Computed values

According to r2SCAN-D4 on a saddle from the learned potential OrbMol-v2, the gas-phase ligand swap Mo(N(CH3)2)4 + SiH2I2 → Mo(N(CH3)2)3I + SiH2IN(CH3)2 (remark: not checked against measurements; DFT didn't confirm this saddle) has an Eel(TS) − Eel(separated reactants) for singlet step 1 of 2 of -1.1 kJ/mol.
According to HSE, V_O near the HfO2/GaN(0001) interface (0.8 Å into amorphous HfO2 from interface 1 (Ga face, (0001), of GaN), site bonded to 1 Ga + 2 Hf) (remark: one site in one model) has a net spin polarization N↑ − N↓ in charge state +1 of 1 μB, a shortest distance between neighboring atoms across the vacancy, Ga-Hf, charge state +1 of 3.44 Å and a Hirshfeld spin population of the most spin-polarized atom, Ga, charge state +1 of 0.38 μB.
At the harmonic transition-state theory on rev-vdW-DF2 level, the reaction AlH3(N(CH3)3)* → AlH3* + N(CH3)3* on Al/Ni-terminated NiAl(110) precovered with 3.0 (EtCp) per nm² (supercell area of 1.64 nm²) (remark: this method missed its lab check on clean surfaces' barriers; the layer rearranges into a higher form than its reference, and a lower one may exist; only an estimate, as no saddle converged; may be too fast, as any rise to the separated fragments isn't counted) shows a log10 of the forward rate constant in s⁻¹ at 200 °C of 5.1, a log10 of the forward rate constant in s⁻¹ at 300 °C of 6.3 and a log10 of the forward rate constant in s⁻¹ at 400 °C of 7.1.
According to r²SCAN, the (Bi_Si + F_i) complex in Si-I (global-minimum configuration found for each charge state) (remark: the pair may not be bound) has a lowest principal value of the defect elastic dipole, q = +2, Fermi energy at the valence-band maximum (expansion positive) of 13.9 eV, an intermediate principal value of the elastic dipole tensor (positive = expansive) for charge state +2, Fermi level at the VBM of 13.9 eV and a highest principal component of the elastic dipole tensor, P_max (charge state +2, Fermi level at the valence band maximum, positive for expansion of the host) of 25.6 eV.
At the HSE06 ΔSCF on r2SCAN+rVV10 geometries level, a surface O atom (bonded to H and 2 Al, and to Al of the adsorbate; donating 2 H bonds to O; 0.1 Å above the adsorbate-free surface's top heavy atom) beside intact adsorbed AlH3(NMe3) on hydroxyl-terminated α-Al2O3(0001) at a bridging OH coverage of 15.3 nm⁻² (surface coverage 0.73 nm⁻²) (remark: its lab check passed, but had no case like this) shows an EB(O 1s) (adsorbate-free surface E_vac = 0, calibrated to one experimental line) of 536.12 eV and a XPS chemical shift of O 1s from the substrate component of 1.96 eV.
At the harmonic transition-state theory on optB88-vdW//rev-vdW-DF2 level, the reaction Ti(CH3)2Cp2* → Ti(CH3)Cp2* + CH3* on Si-terminated C54-TiSi2(111) precovered with 8.8 Cl per nm² (supercell area of 1.82 nm²) (remark: the same calculation in rev-vdW-DF2 missed its lab check on clean surfaces' barriers; the surface itself rearranges; the layer rearranges into a lower form than its reference; the barrier may be far too high, as the path may not begin at the reactant's lowest pose; counts from the reactant's rearranged layer; the top may be too high, as its layer is in a higher form than the reactant's; may include a further rebuilding of the surface; no saddle, and the path may rise further; may be too fast, as any rise to the separated fragments isn't counted) shows a log10 of the forward rate constant in s⁻¹ at 200 °C of 4.3, a log10 of the forward rate constant in s⁻¹ at 300 °C of 5.8 and a log10 of the forward rate constant in s⁻¹ at 400 °C of 6.9.
According to r²SCAN, vacancy-assisted tin migration in HfN (Fm-3m) (Hf sublattice, paired with V_Hf, rich limits at the elemental references or the onset of spontaneous vacancy formation, other compounds not considered) (remark: this method missed its lab check; diffusion in real samples may be far faster) has a Hf-rich activation energy for diffusion via equilibrium vacancies of 4.50 eV and a N-rich activation energy for diffusion via equilibrium vacancies of 3.61 eV.
At the LAK with a full core hole on r2SCAN geometries level, an O atom (of a hydroxyl; neighbours Ga at 2.15 Å (which has 5 O), In at 2.16 Å (5 O), In at 2.35 Å (6 O); H at 0.979 Å; 0.98 Å from the defect) at interstitial H (charge +1; as a hydroxyl; nearest metals Ga at 2.5 Å, In at 2.6 Å, In at 2.9 Å, Ga at 3.1 Å and Ga at 3.2 Å) in amorphous indium gallium oxide with an atomic In:Ga ratio of 1:1 (remark: such values missed their lab check; a learned potential made the glass) shows an O K-edge absorption onset shift relative to the same atom without the defect of 2.22 eV and a defect-induced shift of the same atom's O K-edge absorption centroid of 0.64 eV.
According to r2SCAN molecular dynamics, the recoil ejection of HfBr2 from the surface of m-HfO2(-111) (bare, then O exchanged for 2 Br, 0.8/nm²) (E_kick = 18.18 eV away from the surface along its normal, on HfBr2 as a whole incl. bridging ligands, single run, 5 Hf-O and 3 Br-Hf anchoring bonds, Hf 1.98 Å below the topmost atom, 1.31 nm² cell, 0 K, fragment tracked as kicked atoms with attached ligands, dissociated ones removed) has a Δz(t = 16.56 fs) of the outgoing fragment of 0.52 Å, a Δz(t = 34.43 fs) of the outgoing fragment of 1.03 Å, a Δz(t = 55.43 fs) of the outgoing fragment of 1.56 Å, a Δz(t = 76.43 fs) of the outgoing fragment of 2.03 Å, a Δz(t = 103.42 fs) of the outgoing fragment of 2.55 Å and a Δz(t = 133.42 fs) of the outgoing fragment of 3.03 Å.
According to r2SCAN-D4/SMD//B3LYP-D4, the aqueous oxidation of the Si-H bond of Si-H at a corner of a ten-atom cage cut from silicon and capped with H, as on a (111) face (a cluster model of silicon) by H2SO5 (3 further explicit waters, etchant at 1 mol/L, its parts already together, one-step oxidation) (remark: this method missed its lab check; B3LYP-D4 and ωB97M-V disagree, so the saddle may be misplaced) has an effective activation Gibbs energy at 25 °C (maximum rise above the lowest preceding minimum, reactants included) of 67.7 kJ/mol and a log10(k_Eyring/s⁻¹) per bond at 25 °C with 1 mol/L pre-associated etchant of 0.9.
According to RPBE//r2SCAN+rVV10, the reaction HCl(g) → Cl(surface) + 1/2 H2(g) on Cl-covered Ir(100) at a coverage of 6.8 Cl atoms/nm², starting from the clean surface (1.18 nm² supercell) (remark: r2SCAN+rVV10 missed its lab check) has an average reaction energy from zero to this coverage of -0.63 eV.
According to r²SCAN, Ga on Zr's site next to Ga on Zr's site in monoclinic ZrO2 (P21/c) (in its lowest form at each charge) (remark: its two charges lie on unlike sites or axes; not checked against measurements) has a transition level (0/-2) above Ev of 0.77 eV, a shift per unit pressure of the (0/-2) defect level measured from the valence band edge, ET − EV of 3 meV/GPa and a ∂(E_CBM − ε(0/-2))/∂P of -3 meV/GPa.